Calculated properties

When CoB (Pnma) is calculated with vdW-DF-cx (remark: doubtful), the density of states N(E) averaged over approximately EF ± 0.2 eV is 0.211 states/eV per atom.

When FeNbS4 (P-6m2) is calculated with r²SCAN+rVV10, the density of states N(E) averaged over approximately EF ± 0.2 eV is 0.596 states/eV per atom, the spin polarisation near the Fermi level is 19.25 % and the largest on-site spin moment is 2.164 μB.

When Ir2Pd (I4/mmm) (+1.6% biaxial (001) strain at constant perpendicular cell length) is calculated with DFT (LDA), the density of states N(E) averaged over approximately EF ± 0.2 eV is 1.296 states/eV per atom and the avg. Fermi velocity vF is 4.048 10⁵ m/s.

We ran DFT-r2SCAN on ordered Ta0.5Nb0.5Co3 (P4/mmm) (pressure: 8 GPa) and found that its density of states N(E) averaged over approximately EF ± 0.2 eV is 0.833 states/eV per atom.

We ran WC on Au4InAs (F-43m) (remark: doubtful) and found that its density of states N(E) averaged over approximately EF ± 0.2 eV is 0.363 states/eV per atom.

When Au2Bi (Fd-3m) (at 1 GPa) is calculated with rVV10, the density of states N(E) averaged over approximately EF ± 0.2 eV is 0.236 states/eV per atom.

When TaNiAl2 (I4/mmm) is calculated with DFT-PBE, the density of states N(E) averaged over approximately EF ± 0.2 eV is 0.718 states/eV per atom, the avg. Fermi velocity vF is 3.219 10⁵ m/s, the C11 is 196.8 GPa, the C12 is 88.07 GPa, the C13 is 117.2 GPa and the C33 is 214.8 GPa.

When CoAgSi2 (Pmn21) (in the CoAgGe2 lattice) is calculated with DFT-PBE, the density of states N(E) averaged over approximately EF ± 0.2 eV is 0.443 states/eV per atom.

When W7Co (Cmmm) is calculated with DFT-PBEsol, the density of states N(E) averaged over approximately EF ± 0.2 eV is 0.733 states/eV per atom, the spin polarisation near the Fermi level is -20.31 % and the largest on-site spin moment is 1.298 μB.

When Cr2AlC MAX phase is calculated with DFT (LDA), the density of states N(E) averaged over approximately EF ± 0.2 eV is 0.844 states/eV per atom.

When ordered Ta0.5Nb0.5N (Pmm2) is calculated with LDA (VWN), the density of states N(E) averaged over approximately EF ± 0.2 eV is 0.089 states/eV per atom.

We ran DFT-PBEsol on GeTeSe4 (Cmmm) (pressure: 1.5 GPa) and found that its density of states N(E) averaged over approximately EF ± 0.2 eV is 0.585 states/eV per atom.

When HfSi (Cmmm) is calculated with DFT-PBE, the density of states N(E) averaged over approximately EF ± 0.2 eV is 0.418 states/eV per atom and the avg. Fermi velocity vF is 5.397 10⁵ m/s.

When NbRu (Cmmm) is calculated with DFT-PBE, the density of states N(E) averaged over approximately EF ± 0.2 eV is 1.208 states/eV per atom and the avg. Fermi velocity vF is 4.477 10⁵ m/s.

We ran SCAN on PbFe2SnO6 (P4/mmm) (pressure: 6 GPa) and found that its density of states N(E) averaged over approximately EF ± 0.2 eV is 0.318 states/eV per atom and its largest on-site spin moment is 3.129 μB.

We ran DFT-PBE on SrAu5 (P6/mmm) (+1.5% strain along the [0001] axis, no transverse cell relaxation) and found that its density of states N(E) averaged over approximately EF ± 0.2 eV is 0.331 states/eV per atom, its ΔE vs. the undeformed cell is 2.388 meV/atom and its σ_uniaxial (tensile > 0) is 2.326 GPa.